First-principles data

Crystal & Space group & System & Method & Remark & Result \\
\hline
zincite (ZnO) & - & complex formed by Cu replacing Zn and S replacing O, charge 0, spin 1/2, about Cs symmetry, nucleus: O with 1 Cu at 1.91 Å and 3 Zn at 1.96 to 1.98 Å, 1.91 Å from the atom with the most spin, mean of 2 alike & PBEsol on HSE06 geometries & - & Fermi contact hyperfine coupling a_iso of ¹⁷O -14.5 MHz; anisotropic ¹⁷O hyperfine coupling constant b (A∥ = a + 2b) -15.6 MHz; ¹⁷O nuclear quadrupole coupling e²Qq/h 0.72 MHz; spin density integrated over the atom's Voronoi cell 0.094 electrons \\
wurtzite GaN & - & complex formed by Fe replacing Ga and Li replacing Ga, charge -1, spin 3, about Cs symmetry, nucleus: Ga with 4 N at 1.94 to 1.95 Å, 3.21 Å from the atom with the most spin, mean of 2 alike & HSE06 & a state with opposed spins is lower; not HSE06's ground state & nuclear quadrupole coupling constant (NQCC) of gallium-69 -2.10 MHz; ηQ 0.32; spin density integrated over the atom's Voronoi cell 0.008 electrons; s contribution to the site's PAW-sphere spin magnetisation 0.002 electrons; Np↑ − Np↓ in the atom's PAW sphere 0.004 electrons; Nd↑ − Nd↓ in the atom's PAW sphere 0.004 electrons \\
clean Mo(110) & - & band of the scissor of CH2 bonded to two Mo and N (one mode per cell) at the reacting site after the step NMe2* → MeN=CH2* + H* (earlier: NMe2 is adsorbed alone), computational cell 1.1 nm² in area & r²SCAN+rVV10 & the product may have lower forms & contribution of the assigned motion to the band 79 % \\
atomically adsorbed bromine on Cl-covered TaSi2(10-12) (Si-terminated, initial Cl coverage 3.9 per nm²) & - & slab area 1.53 × 10⁻¹⁴ cm² per cell & rev-vdW-DF2 & - & total net Bader charge summed over the adsorbate atoms -0.56 e; adsorption-induced work function change -0.08 eV; top harmonic vibrational frequency of the adsorbed species 158 cm⁻¹ \\
In-Ga-O in the amorphous phase (In:Ga at. ratio 1:2) & - & O atom (bonded to 1 In and 2 Ga; 2.52 Å from the defect) at an O vacancy holding one H (charge -1; as H on metal; the missing O was bonded to 1 In and 3 Ga; nearest metals Ga at 1.4 Å, Ga at 2.0 Å, Ga at 2.3 Å, In at 3.1 Å and Ga at 3.3 Å) & r2SCAN & not checked against measurements; a learned potential made the glass; metals trap two of the electrons, and in HSE06 such forms are almost never as stable as charge +1; without the cell's charged background, about 0.2 eV higher per unit of positive charge; with the core hole its sign may differ & O 1s binding energy shift in the initial-state approximation, relative to the O mean in the pristine film 0.49 eV; initial-state chemical shift of the O 1s XPS binding energy from the same atom's defect-free value 0.39 eV \\
Ru(0001) slab with an ordered (2×2) overlayer of O adatoms in threefold hcp positions (¼ monolayer) & - & C atom (in C4H11NSi; bonded to 3 H and C; 1.7 Å above the adsorbate-free surface's top heavy atom) of reacted SiH3(NEt2) (split into C4H11NSi (on O and Ru) and 2 × H (on Ru)), adsorbed at an areal density of 0.99/nm² & PBEsol ΔSCF on r²SCAN+rVV10 geometries & not checked against measurements; other products may be lower & core-level C 1s binding-energy shift (relative to C bonded to 3 H and C in gaseous SiH3(NEt2), after adding the adsorbate-free surface's work function) -0.79 eV \\
fluorinated monoclinic HfO2(001), with 7.6 bridging F per nm² & - & C atom (bonded to 4 F) of intact adsorbed CF4, coverage 0.95 per nm² & r²SCAN on r²SCAN+rVV10 geometries & one of several forms of this termination; the surface is metastable, as it has a lower form & ground-state Bader charge of C 2.62 e; final-state Bader charge of C, including the core-hole charge 1.56 e; adsorbate Bader electron gain in the core-hole state (overstates charge transfer) 0.06 \\
amorphous In-Ga-Zn oxide (In:Ga:Zn = 2:1:1) & - & O atom (bonded to 2 In and 1 Ga; to 2 In and 2 Ga without the defect; 3.82 Å from the defect) at an O vacancy (charge +2; the missing O was bonded to 1 In, 2 Ga and 1 Zn; nearest metals Ga at 2.1 Å, Ga at 2.3 Å, In at 2.7 Å, Ga at 3.0 Å and Zn at 3.0 Å) & LAK on r²SCAN geometries & such values missed their lab check; a learned potential made the glass; includes a lasting rearrangement of the glass & C_Q (e²qQ/h) of ¹⁷O 2.70 MHz \\
amorphous multicomponent oxide with In, Ga and Zn cations in a mole ratio of 2:1:3 & - & In atom (bonded to 6 O at 2.10 to 2.37 Å), pristine, quenched model 3 & r²SCAN with semicore states & such values missed their lab check, which had only other elements; a learned potential made the glass; the sign means little, as η is near 1 & ¹¹⁵In quadrupole coupling C_Q (eQV_zz/h) 211 MHz \\
N(CH3)2 transfer from adsorbed CpAl(N(CH3)2)2 to the Al/Ru-terminated RuAl(110) surface to leave adsorbed CpAl(N(CH3)2) & - & - & optB88-vdW//rev-vdW-DF2 & the same calculation in rev-vdW-DF2 missed its lab check; an adsorbate's ring lies on the surface, and has nearly left its metal & activation energy from the adsorbed reactant 1.24 eV \\
cuprite (Cu2O) & - & complex formed by Na replacing Cu and a Cu monovacancy, net charge -1 e & r2SCAN & such values missed their lab check & initial-state O 1s BE shift vs. the perfect crystal (avg. of 2 atoms, 2.2 Å from defect center) -1.37 eV; initial-state O 1s BE shift vs. the perfect crystal (avg. of 2 atoms, 2.3 Å from defect center) -1.37 eV \\
diamond cubic Si & Fd-3m & interstitial Mg, charge +1, spin 1/2, about Td symmetry, nucleus: Mg with 10 Si at 2.50 to 2.78 Å, part of the defect and with the most spin & r²SCAN on HSE06 geometries & probably depends on the cell's size; sensitive to the k-mesh & magnesium-25 quadrupole coupling constant eQV_zz/h 0.00 MHz; spin density integrated over the atom's Voronoi cell 0.097 electrons \\
ordered Mg0.75Cd0.25Te & P-43m, cubic & B interstitial defect, ordered alloy & r²SCAN+rVV10 & - & QTAIM charge of the B atom with the defect in the +3 charge state 0.10 e; QTAIM charge of the B atom with the defect in the +1 charge state -0.05 e; QTAIM charge of the B atom with the defect in the 0 charge state -0.43 e; QTAIM charge of the B atom with the defect in the -1 charge state -0.82 e \\
bilayer of SnSSe (S-Sn-Se from the bottom) on SnSSe (Se-Sn-S from the bottom) midway between AcB CaB and AcB AbC stacking & - & site order: bottom to top, uppercase = anion & rev-vdW-DF2 & not checked against measurements; sensitive to the choice of valence shells & energy relative to AcB CaB stacking 22.86 meV per unit cell; van der Waals gap (distance between facing atomic planes) 3.014 Å \\
fluorinated α-Al2O3(0001), with 10.2 F per nm² & - & ligand transfer F* + SiCl(CH3)3 → Cl* + SiF(CH3)3, which hands Cl to a top Al atom (originally bonded to 2 O and 2 F), 1.37 nm² cell & RPBE//r²SCAN+rVV10 & r2SCAN+rVV10 missed its lab check on barriers; a more strongly bound state lies off this path; the starting site has a lower form & overall activation energy with desorption included, taken as the largest climb from any state to a later one 0.64 eV \\
polar orthorhombic (Pca21) HfO2 with Mg on 6.25% of the cation sites and Nb on 12.5% of the cation sites & - & stress-free, one SQS (Hf26Nb4Mg2O64), homogeneous switching, polar layers become spacers and spacers become polar & r²SCAN+rVV10 & - & mean anion displacement relative to the cations 0.555 Å; effective charge per anion over the polarisation reversal path -1.98 e \\
homogeneous gas-phase protolytic reaction between Sn(CH3)2F2 and HF producing Sn(CH3)F3 and CH4 & - & - & ωB97M-V//ωB97X-D3(BJ) & - & Eckart tunneling correction factor for the highest transition state at 100 °C 2.5; Eckart tunneling correction factor for the highest transition state at 200 °C 1.7; Eckart tunneling correction factor for the highest transition state at 300 °C 1.4; Eckart tunneling correction factor for the highest transition state at 400 °C 1.3 \\
the reaction RhCp(CO)2* → RhCp(CO)* + CO* on Rh(211) precovered with 7.9 NH per nm² & - & 1.78 nm² cell & harmonic transition-state theory on r²SCAN+rVV10//rev-vdW-DF2 & the same calculation in rev-vdW-DF2 missed its lab check on clean surfaces' barriers; an adsorbate's ring lies on the surface, and has nearly left its metal; the barrier may be too high, as the path starts above the reactants' lowest state; the slab's lower magnetic state isn't used; may be too fast, as any rise to the separated fragments isn't counted & log10 kf(200 °C) in s⁻¹ 1.3; log10 kf(300 °C) in s⁻¹ 3.3; log10 kf(400 °C) in s⁻¹ 4.7 \\
4H-SiC & - & complex formed by Ge replacing Si and Mg replacing Si, Si(h) and Si(k) sites, total magnetization 1 μ_B (q = -1) and 0 μ_B (q = -2) & HSE06 & the pair isn't bound at some charges; such energies were too low in their lab check & vertical emission energy for radiative electron capture at charge state -1 1.54 eV; vertical photoionization energy for electron emission from charge state -2 2.27 eV; vertical luminescence energy for valence-band hole capture, initial defect charge -2 0.87 eV; vertical optical ionization energy, hole to the valence band, initial charge state -1 1.60 eV \\
pristine InP(110) & - & reaction SiH4(g) → SiH3* + H* (dissociative adsorption; SiH3 goes to the P atom and H to the In atom) at two top atoms that face each other across a trough (bare In and bare P), simulation box cross-sectional area: 1.47 nm2 & r²SCAN+rVV10 & so low a frequency is only rough & imaginary wavenumber of the transition state (lower limit) 141 cm⁻¹ \\
amorphous multicomponent oxide with In, Ga and Zn cations in a mole ratio of 4:1:1 & - & In atom (with a share of the trapped electrons; neighbours O at 2.08, 2.10, 2.12 and 2.22 Å; nearest metal In at 2.99 Å; 1.99 Å from the defect) at an O vacancy with one H 2.5 Å away (charge -1; as H on metal; the missing O was bonded to 4 In; the metals nearest to the vacant site are In at 1.9 Å, In at 2.0 Å, In at 2.0 Å, In at 2.4 Å and In at 3.7 Å) & r2SCAN & such values missed their lab check, which had only other elements; a learned potential made the glass; the structure isn't a minimum in HSE06; it may ionize in a larger cell; metals trap two of the electrons, and in HSE06 such forms are almost never as stable as charge +1; includes a lasting rearrangement of the glass & ¹¹⁵In quadrupole coupling C_Q (eQV_zz/h) 170 MHz; asymmetry parameter η of the electric field gradient tensor 0.76 \\
Ir(acac)3* → Ir(acac)2* + acac* on Si-precovered Ir(111) (7.4 Si/nm²) & - & 1.61 nm² cell, acac: acetylacetonate & optB88-vdW//rev-vdW-DF2 & the same calculation in rev-vdW-DF2 missed its lab check on clean surfaces' barriers; the clean surface was searched harder than the layer; DFT didn't follow the whole path; the clean surface's value is doubtful & change in transition-state energy from the clean surface, with both energies relative to the gas 0.05 eV \\
Co & P63/mmc & in uniaxial strain normal to (0001), lateral lattice held & PBEsol & past the first instability in PBEsol & interatomic distance for the most elongated Co–Co neighbor pair under 30% tensile strain 2.944 Å \\
hydroxylated α-cristobalite SiO2(101) (single silanols, 4.9 OH/nm²) & - & reaction O-AlBr2* + NH3 → O-AlBr(NH2)* + HBr (co-reactant's ligand exchange; following O-H* + AlBr3 → O-AlBr2* + HBr; the grafted Al is bonded to one O and one OH of the surface), simulation box cross-sectional area: 1.63 nm2 & r²SCAN+rVV10 & not checked against measurements; includes a rearrangement of the surface & ΔE_ads of the pre-reaction complex (negative when bound) -1.22 eV \\
the aqueous conversion of [WO2(C7H4O3)(OH)(H2O)]⁻ (distorted octahedral, singlet, ligand bound by 1 carboxyl O and 1 phenolic O) to [WO2(C7H4O3)(OH)]⁻ (trigonal bipyramidal, singlet, ligand bound by 1 carboxyl O and 1 phenolic O) & - & balanced by liquid water; ligand, in any protonation state: salicylate & ωB97M-V/SMD//B3LYP-D4 with no outer waters & not checked against measurements & ΔG° at 25 °C 1.8 kJ mol⁻¹ \\
unsaturated bond on a Si atom bonded to three other Si atoms, close to the interface of SiO2 on Si(001), model 3 & - & 0.8 Å into the Si from interface 2, total charge 0, reaction: Si• + H2O → Si-OH + H & RPBE & one path at one site in one model; the bonds that change differ from those named; the released atom ends up bonded, not free; an end point may not be fully relaxed; the path dips below its end; the products have a lower arrangement; not checked against measurements & back-reaction barrier, Eb,rev 0.70 eV \\
cubic Y2O3 & Ia-3, cubic & complex formed by interstitial O and interstitial O, q = -2, point group C1 & PBEsol at r²SCAN's lattice & - & oxygen–oxygen bond distance (shortest in the defect centre) 1.476 Å; mean O–Y bond length (4 bonds, defect O atom nearest to Y) 2.199 Å \\
Rh(CH2CHCH2) on Si-terminated MnP-type RhSi(011) (cell axes b < a < c) pre-covered with 6.3 Cl/nm² & - & slab area 1.58 × 10⁻¹⁴ cm² per cell & RPBE//rev-vdW-DF2 & the same calculation in rev-vdW-DF2 missed its lab check on clean surfaces & formation energy w.r.t. Rh(s) + CH4(g) + H2(g) 3.47 eV; adsorption energy relative to that on the clean surface (positive = destabilized) 0.65 eV \\
an O vacancy in a stack of monoclinic HfO2(001) between Ti3AlC(001) electrodes & - & 4.3 Å from the electrode's outer plane at interface 2, in the monoclinic HfO2, at a site bonded to 4 Hf, 7.5×10¹³ per cm² & r2SCAN & one site in one model; only its sign was checked against measurements & electron Schottky barrier shift (positive if the effective work function rises) 0.00 eV \\
polar orthorhombic ZrO2 (space group Pca2_1) with compensating V_O on 1.56% of O sites and Al on 6.25% of cation sites, the dopants filling adjacent cation planes normal to the b axis in turn & - & unclamped Zr30Al2O63 supercell, homogeneous polarization inversion via centrosymmetric Pbcm, O shifting across the cation planes & r²SCAN+rVV10 & not checked against measurements & energy barrier for polarization reversal 143.8 meV per formula unit; energy of the switched state relative to the initial state, with the dopant sites unchanged 0.1 meV per formula unit; Psp (half the switching charge along c) 75.1 μC cm⁻² \\
pristine m-ZrO2(-111) & - & ordered monolayer of the carboxylic acid C12H25NO2 (R-COOH → RCOO* + H*, R = 11-aminoundecyl, H* on a surface anion), Γ = 2.25 molecules nm⁻², 1/cell & rev-vdW-DF2 & this kind of calculation missed its lab check; such tilts were far too large & chain tilt with respect to the substrate normal 68 degrees \\
amorphous gallium zinc oxide (1:2 Ga:Zn) with one O replaced by N & - & O site, originally CN = 4 with r(Ga–O) = 1.89, 1.95 Å and r(Zn–O) = 2.09, 2.15 Å & HISS & a learned potential made the glass; not checked against measurements, and a related check on crystals missed; a single hole may be bound too weakly; one site in one model; may include the glass's own relaxation & effective correlation energy U_eff -0.33 eV \\